Computed values

vdW-DF-cx predicts that Y2Sb in P4/nmm has a near-Fermi-level density of states (DOS, window half-width ≈ 0.2 eV) of 0.796 states/eV per atom. r2SCAN meta-GGA predicts that Zr2AlC in P63/mmc (on the lattice of Nb2AlC) has a near-Fermi-level density of states (DOS, window half-width ≈ 0.2 eV) of 0.450 states/eV per atom. r2SCAN meta-GGA gives W3Ge in Pm-3n a near-Fermi-level density of states (DOS, window half-width ≈ 0.2 eV) of 0.445 states/eV per atom. GGA-PBEsol gives CaPd3B in P4mm (+4.5% [001]/[110] shear strain) a near-Fermi-level density of states (DOS, window half-width ≈ 0.2 eV) of 0.381 states/eV per atom, an E_strain of 0.658 meV per atom and a shearing stress (τ) of 0.326 GPa. N12 predicts that AgCu2Bi in Pmmn (remark: doubtful: it relaxed to a cell whose proportions differ from the given one's by over 8%) has a near-Fermi-level density of states (DOS, window half-width ≈ 0.2 eV) of 0.337 states/eV per atom. MS-B86bl predicts that ZrPd in P4/nmm has a near-Fermi-level density of states (DOS, window half-width ≈ 0.2 eV) of 0.878 states/eV per atom. GGA-PBEsol predicts that LaYCu2 in P4/mmm has a near-Fermi-level density of states (DOS, window half-width ≈ 0.2 eV) of 0.863 states/eV per atom, a G_VRH of 24.60 GPa, an E_Hill of 65.91 GPa, an elastic tensor component C11 of 90.46 GPa, an elastic tensor component C12 of 55.30 GPa and an elastic tensor component C13 of 55.99 GPa. HISS+SOC predicts that BaPtSi3 in I4mm has a near-Fermi-level density of states (DOS, window half-width ≈ 0.2 eV) of 0.268 states/eV per atom. WC predicts that Ta2W3Ge in R-3m has a near-Fermi-level density of states (DOS, window half-width ≈ 0.2 eV) of 0.294 states/eV per atom. HSE06 hybrid DFT gives GePbCSn in P-4m2 a near-Fermi-level density of states (DOS, window half-width ≈ 0.2 eV) of 0.108 states/eV per atom. HSE06 hybrid DFT predicts that TaNbMoP3 in Cm has a near-Fermi-level density of states (DOS, window half-width ≈ 0.2 eV) of 0.313 states/eV per atom. r²SCAN+SOC gives NbAgCu4 in F-43m a near-Fermi-level density of states (DOS, window half-width ≈ 0.2 eV) of 0.465 states/eV per atom. LAK gives Nb4Ru3Mo2 in P-3m1 (remark: doubtful: the average over energy may be far from the value at the Fermi level itself, and can even change the other way) a near-Fermi-level density of states (DOS, window half-width ≈ 0.2 eV) of 0.814 states/eV per atom. r2SCAN meta-GGA predicts that Pt5Au in P4/mmm has a near-Fermi-level density of states (DOS, window half-width ≈ 0.2 eV) of 1.366 states/eV per atom. r2SCAN meta-GGA predicts that ordered NiS0.5Te0.5 in P-4m2 (using the Cu2STe cell parameters) has a near-Fermi-level density of states (DOS, window half-width ≈ 0.2 eV) of 1.180 states/eV per atom and a mean Fermi speed of 3.493 10⁵ m/s. HSE06 hybrid DFT predicts that Mg2Pd3Sn2 in R3m has a near-Fermi-level density of states (DOS, window half-width ≈ 0.2 eV) of 0.328 states/eV per atom. r²SCAN+rVV10 predicts that PtNiGe in P4/nmm has a near-Fermi-level density of states (DOS, window half-width ≈ 0.2 eV) of 0.141 states/eV per atom. PBEsol+SOC predicts that CoCrN2 in P6_3mc (using the CoMoN2 cell parameters) has a near-Fermi-level density of states (DOS, window half-width ≈ 0.2 eV) of 1.180 states/eV per atom, a maximum spin magnetic moment on a single atom of 1.959 μ_B and a maximum magnitude of the site-projected orbital moment of 0.157 μ_B. HSE06 hybrid DFT predicts that LaYCu2Ge2 in P-3m1 has a near-Fermi-level density of states (DOS, window half-width ≈ 0.2 eV) of 0.191 states/eV per atom. HSE06 hybrid DFT predicts that Heusler TiPd2Sn in Fm-3m has a near-Fermi-level density of states (DOS, window half-width ≈ 0.2 eV) of 0.428 states/eV per atom and a mean Fermi speed of 4.981 10⁵ m/s. HSE06 hybrid DFT predicts that alpha-Mg (uniaxially strained by -1.2% along [11-20]) has a near-Fermi-level density of states (DOS, window half-width ≈ 0.2 eV) of 0.377 states/eV per atom and a mean Fermi speed of 10.15 10⁵ m/s. DFT-LDA gives Zr2CoSi2 in Immm a near-Fermi-level density of states (DOS, window half-width ≈ 0.2 eV) of 0.620 states/eV per atom. r2SCAN meta-GGA predicts that In2At3 in I41/amd (remark: doubtful: the k-mesh, or the interpolation on it, may be too coarse) has a near-Fermi-level density of states (DOS, window half-width ≈ 0.2 eV) of 0.173 states/eV per atom. GGA-PBEsol predicts that Na2AgInSe2 in P-6m2 has a near-Fermi-level density of states (DOS, window half-width ≈ 0.2 eV) of 0.146 states/eV per atom, a G_VRH of 8.21 GPa, an E_Hill of 22.81 GPa, an elastic tensor component C11 of 63.37 GPa, an elastic tensor component C12 of 55.23 GPa and an elastic tensor component C13 of 23.06 GPa.